{"formula": "TiTa2Fe2CoAs3", "sg": "Imm2, No. 44", "xc": "r²SCAN", "magnetic moment per atom [μB/atom]": 0.00}
{"formula": "chalcopyrite CaGeN2", "xc": "r²SCAN", "magnetic moment per atom [μB/atom]": 0.00}
{"formula": "Ti2HgCdB3", "sg": "P-3m1", "xc": "r2SCAN+rVV10", "magnetic moment per atom [μB/atom]": 0.00}
{"formula": "SrLaSnSbO7", "sg": "Imma, No. 74", "xc": "r²SCAN", "magnetic moment per atom [μB/atom]": 0.00}
{"formula": "V3WC4", "sg": "Pm-3m, No. 221", "xc": "r²SCAN", "remark": "the magnetic order is undecided", "magnetic moment per atom [μB/atom]": 0.00}
{"formula": "Cs2ZnO2", "sg": "I4/mmm, No. 139", "xc": "r2SCAN+rVV10", "magnetic moment per atom [μB/atom]": 0.00}
{"formula": "Cd14SnSe16", "sg": "Cm, No. 8", "xc": "r²SCAN", "magnetic moment per atom [μB/atom]": 0.00}
{"formula": "Ge3Si", "sg": "P-4m2", "xc": "r²SCAN", "magnetic moment per atom [μB/atom]": 0.00}
{"formula": "V3Ga2N2", "sg": "P-6m2", "xc": "r²SCAN", "remark": "the magnetic order is undecided", "magnetic moment per atom [μB/atom]": 0.00}
{"formula": "ScF2", "sg": "P21/c", "xc": "r²SCAN", "magnetic moment per atom [μB/atom]": 0.00}
{"formula": "NdCuBi2", "sg": "P4/nmm, No. 129", "xc": "r2SCAN+rVV10", "remark": "4f moments left out", "magnetic moment per atom [μB/atom]": 0.00}
{"formula": "Cu2WTe4", "sg": "P-42c, No. 112", "xc": "r2SCAN+rVV10", "magnetic moment per atom [μB/atom]": 0.00}
{"formula": "TlZn3Be8Te12", "sg": "P1, No. 1", "xc": "r2SCANh", "magnetic moment per atom [μB/atom]": 0.00}
{"formula": "KAg2VO4", "sg": "I4/mcm, No. 140", "xc": "r2SCAN+rVV10", "magnetic moment per atom [μB/atom]": 0.00}
{"formula": "Re3B4", "sg": "P-3m1, No. 164", "xc": "r²SCAN", "magnetic moment per atom [μB/atom]": 0.00}
{"formula": "La4Ti3O12", "sg": "P21/c, No. 14", "xc": "r²SCAN", "magnetic moment per atom [μB/atom]": 0.00}